{"compound": "tetragonal Ta2Si (ditantalum silicide)", "space_group": "I4/mcm", "system": "silicon-site bismuth (Bi_Si), 1 in 8", "method": "r²SCAN-L", "substitution energy [eV]": 5.07}
{"compound": "Co3Si", "space_group": "Cmcm", "method": "DFT-PBEsol", "DOS within ~0.2 eV of EF [states/eV per atom]": 0.685, "spin polarisation of the electronic states near the Fermi level [%]": -33.15, "highest spin magnetic moment among all atomic sites [μ_B]": 1.587}
{"compound": "monoclinic Ge3SiC4", "space_group": "Cm", "system": "(010) facet, 9.8 Å film", "method": "DFT-r2SCAN", "remark": "doubtful: it includes the strain energy of another functional's geometry", "surface energy [J/m²]": 1.00}
{"compound": "rhombohedral NiIr4", "space_group": "R-3m", "method": "r²SCAN+rVV10", "DOS within ~0.2 eV of EF [states/eV per atom]": 1.100}
{"compound": "monoclinic MnHfO4", "space_group": "P2/c", "system": "(010) facet, 15.4 Å film", "method": "DFT-PBEsol", "remark": "not the ground state", "highest spin magnetic moment among all atomic sites [μ_B]": 2.438}
{"compound": "rhombohedral MoHf2Ti2C5", "space_group": "R-3m", "system": "neutral carbon vacancy (V_C) (next to 3 Hf and 3 Mo), 40-atom cell, from the pure elements", "method": "DFT-r2SCAN", "formation energy [eV]": 0.32}
{"compound": "tetragonal Ga4Pt3RhCa2", "space_group": "P-4m2", "system": "neutral carbon interstitial defect (C_i), 30-atom cell", "method": "GAM", "DOS within ~0.4 eV of EF [states/eV per atom]": 0.468}
{"compound": "tetragonal AlCu2Co2", "space_group": "I4/mmm", "system": "(101) facet, 8.2 Å film", "method": "EAM (force field)", "surface energy [J/m²]": 1.62}
{"compound": "rhombohedral Hf2PSe", "space_group": "R3m", "system": "phosphorus-site arsenic (As_P), 14.3% As", "method": "HSE12", "DOS within ~0.4 eV of EF [states/eV per atom]": 0.430}
{"compound": "Cu2InAlSe4", "space_group": "I-42m", "method": "vdW-DF-cx", "remark": "doubtful: it includes the strain energy of another functional's geometry", "formation enthalpy [eV atom⁻¹]": -0.48}
{"compound": "wurtsalt ZrZnN2", "space_group": "P3m1", "system": "(11-20) facet, 9.8 Å film", "method": "DFT-PBEsol", "calculated min. direct gap [eV]": 2.368}
{"compound": "tetragonal Zn3SSe2", "space_group": "I-4m2", "method": "DFT-r2SCAN", "formation enthalpy [eV atom⁻¹]": -0.89}